Computed values

Crystal	Space group	Case	Method	Remark	on-site force constant of Gd along the softest direction [eV/Å²]	Gd self-force constant in the principal direction of intermediate stiffness [eV/Å²]	Largest eigenvalue of the on-site force-constant matrix of Gd [eV/Å²]
4H-SiC	P63mc	Gd on Si's site, 4H polytype, quasi-cubic (k) Si site, charge -1	HSE06	from a small supercell, whose images affect the defect strongly	21.3	23.6	23.6